Simulation summary

With DFT (r2SCAN), we obtain for a substitutional niobium impurity at the tin site in MgGa2SnN4 (space group I-42m) (1/4 substitution) a calculated largest gap near EF of 1.808 eV and a calculated E_gap (HOMO-LUMO) of 0.000 eV.
Calculations on SrCa2TeO6 (space group R-3) with hybrid DFT (HSE06) yield a calculated largest gap near EF of 5.289 eV and a calculated E_gap (HOMO-LUMO) of 5.289 eV.
With r²SCAN+D3(BJ), we obtain for a neutral fluorine vacancy (site 1 of 2) in AgCu2BiF8 (space group I-4) (periodic cell with 24 atoms) a calculated largest gap near EF of 1.873 eV and a calculated E_gap (HOMO-LUMO) of 0.000 eV.
With optB86b-vdW, we obtain for Ca2MoO5 (space group C2) a calculated largest gap near EF of 3.085 eV and a calculated E_gap (HOMO-LUMO) of 3.085 eV.
With AM05, we obtain for a substitutional gallium impurity at the silicon site in zinc metasilicate (space group Ibam) (1/12 substitution) a calculated largest gap near EF of 3.591 eV and a calculated E_gap (HOMO-LUMO) of 0.000 eV.
Calculations on ordered Ge0.125Si0.875 (space group Pmn2_1) with vdW-DF2 yield a calculated largest gap near EF of 0.782 eV and a calculated E_gap (HOMO-LUMO) of 0.782 eV.
Calculations on Ga5AlSb6 (space group Pmm2) with mBEEF yield a calculated largest gap near EF of 0.445 eV and a calculated E_gap (HOMO-LUMO) of 0.445 eV.
Calculations on a neutral Sn vacancy in Na2MnSnSe4 (space group I-4) (32-atom cell) with hybrid DFT (HSE06) yield a calculated largest gap near EF of 1.102 eV, a calculated E_gap (HOMO-LUMO) of 0.713 eV, a total spin magnetic moment of the cell of 0.000 Bohr magnetons and a maximum spin magnetic moment on a single atom of 4.088 Bohr magnetons.